First-principles data

Formula  Space group  Theory  Result
molybdenum hafnium sulfide (MoHfS4)  Cmmm, orthorhombic  DFT-PBEsol  energy of formation -0.92 eV per atom
scandium indium oxide (ScInO3)  C2/m, monoclinic  MACE-MPA-0 (machine-learned potential)  volume 13.0 Å³ per atom